Simulation summary

We ran HSE06 ΔSCF on r2SCAN+rVV10 geometries on a surface O atom (bonded to 2 Al, and to Hf of the adsorbate; level with the adsorbate-free surface's top heavy atom; one of 2 alike) beside the adsorbed product of the step O-H* + O-Hf(OH)3* → (O)2Hf(OH)2* + H2O (earlier: HfCl4 binds at O-H and loses Cl as HCl, then H2O replaces the grafted group's Cl with OH, releasing HCl (three times)) on hydroxylated α-Al$_{2}$O$_{3}$(0001) slab carrying 15.3 bridging OH groups per square nanometer of surface (surface concentration Γ = 0.73 nm⁻²) (remark: its lab check passed, but had no case like this; the product may have lower forms) and found that its BE(O 1s) relative to E$_{vac}$ of the surface prior to adsorption (single-line experimental calibration) is 534.03 eV and its O 1s binding energy shift relative to the substrate peak is -0.13 eV. We ran r2SCAN+rVV10//rev-vdW-DF2 on Al(CH$_{3}$)$_{2}$Cl* dissociation to Al(CH$_{3}$)$_{2}$* + Cl* over Al-precovered, Al-terminated Al$_{3}$Ta(110) (17.2 adatoms/nm²) (surface cell area 1.4 nm²) (remark: the same calculation in rev-vdW-DF2 missed its lab check on clean surfaces' barriers; the clean surface was searched harder than the layer; the clean surface's value is doubtful) and found that its change in apparent activation energy relative to the clean surface, both measured from the gas phase is 0.39 eV. When an In atom (bonded to 5 O at 2.06 to 2.34 Å) in amorphous 1:1:2 indium-gallium-zinc oxide (quenched structure 7, no defects) is calculated with LAK on r2SCAN geometries (remark: such values missed their lab check, which had only other elements; a learned potential made the glass; the sign means little, as η is near 1), the QCC C_Q for In-115 is -198 MHz. When a Si vacancy with added 2 H near the interface of HfO2/SiO2 on Si(001) (3.0 Å beneath the top (001) surface of Si in contact with SiO$_{2}$, interface 1) is calculated with HISS (remark: one site in one model; a nearby site is lower; a lower state of another sort isn't counted; not checked against measurements), the energy released on binding 2 free H atoms at constant charge +1 is 6.48 eV, the energy released on binding 2 free H atoms at constant charge 0 is 6.70 eV, the energy released on binding 2 free H atoms at constant charge -1 is 6.31 eV, the binding energy of 2 H atoms with respect to free atoms, positive for bound, Fermi level at the Si valence-band edge is 6.48 eV, the binding energy of 2 H atoms with respect to free atoms, positive for bound, Fermi level at the middle of the Si band gap is 6.70 eV and the binding energy vs. 2 free H atoms (bound if > 0), Fermi energy at the conduction-band minimum of Si is 6.31 eV. We ran r2SCAN+rVV10 on a freestanding Hf$_{0.5}$Zr$_{0.5}$O$_{2}$ membrane with (010) faces and 6 cation layers, derived from the polar oIII polymorph (Pca2_1) (polar axis c, Hf and Zr in alternate planes, 2×1 cell, bare, doped with 1 Sr for Hf and 1 O vacancy per 53 Å² cell, dopants in the outermost cation layer) (remark: not checked against measurements) and found that its ⟨ECoN⟩ of Sr is 4.8, its mean Sr bond distance is 2.503 Å, its average atoms-in-molecules (AIM) charge on strontium is 1.65 e, its shortest Sr–V_O distance is 1.75 Å and its mean change of the bond vectors well away from the dopants is 0.02 Å. When near-interface Sn_Ga plus F in an a-HfO$_{2}$/a-InGaZnO$_{4}$ stack (1.1 Å from interface 1 on the amorphous InGaZnO$_{4}$ side) is calculated with HISS (remark: one site in one model; a lower state of another sort isn't counted; includes a wider rearrangement of the stack; not checked against measurements), the E$_{b}$(F) at constant q = +1 (vs. free F atom, E$_{b}$ > 0 means bound) is 2.58 eV and the F binding energy with E$_{F}$ at the conduction band edge of a-InGaZnO$_{4}$ (free-atom reference, positive = bound) is 4.27 eV. When the band of the Si-N stretch of NH2 bonded to Hf and Si (the lower in wavenumber of 2 such; one mode per cell) at the reacting site after the step N-H* + N-Hf(NH2)3* → (N)2Hf(NH2)2* + NH3 (earlier: HfCl4 binds at N-H and loses Cl as HCl, then NH3 replaces the grafted group's Cl with NH2, releasing HCl (three times)) on β-Si$_{3}$N$_{4}$(0001) with 6.0 NH$_{2}$/nm² and 6.0 NH/nm² (cell area 1.5 nm²) is calculated with DFT (PBEsol) (remark: the product may have lower forms), the mean bond distance of the stretching bonds is 1.785 Å. We ran harmonic transition-state theory on rev-vdW-DF2 on the reaction RhCl(PF3)2* → Rh(PF3)2* + Cl* on Rh(111) precovered with 23.5 B per nm² (1.57 nm² cell) (remark: this method missed its lab check on clean surfaces' barriers; the surface itself rearranges; a bond is so stretched that an adsorbate may be little more than its pieces; the layer rearranges into a higher form than its reference, and a lower one may exist; it may split as it lands; the layer has a lower arrangement that the search missed; the search may have missed a lower arrangement of the layer; no saddle, and the path may rise further; may be too fast, as any rise to the separated fragments isn't counted) and found that its log₁₀ of the forward rate constant k$_{f}$ (s⁻¹) at 200 °C is 10.4, its log₁₀ of the forward rate constant k$_{f}$ (s⁻¹) at 300 °C is 10.7 and its log₁₀ of the forward rate constant k$_{f}$ (s⁻¹) at 400 °C is 10.9.